Calculations on PbCl₄ [C2/c] with r2SCAN+rVV10 yield a ratio of bulk to shear moduli (K/G) of 1.70, a longitudinal speed of sound of 2.11 km/s, a shear sound velocity of 1.21 km/s, a mean acoustic wave velocity of 1.34 km/s, a T_Debye of 129 K and a lower limit of lattice thermal conductivity of 0.26 W/m-K.
With DFT (r2SCAN), we obtain for AgRhF6 [P-1] a number of electrons in occupied 4d states per Ag atom of 9.4, a centroid of the occupied Ag 4d PDOS (E_VBM = 0) of -2.33 eV, a number of electrons in occupied 4d states per Rh atom of 6.6, a centroid of the occupied Rh 4d PDOS (E_VBM = 0) of -3.71 eV, a number of electrons in occupied 2p states per F atom of 5.5 and a centroid of the occupied F 2p PDOS (E_VBM = 0) of -3.97 eV.
Calculations on C₂₂H₁₆N₂ [P-1] with r2SCAN+rVV10 yield a first-neighbor distance r(C–H) of 1.08 Å, a first-neighbor distance r(C–C) of 1.21 Å and a first-neighbor distance r(C–N) of 1.34 Å.
With r2SCAN+U, we obtain for RbLiCoO₃ [Cmcm] a ΔE_hull of 100 meV per atom and a ρ_calc of 4.43 g/cc.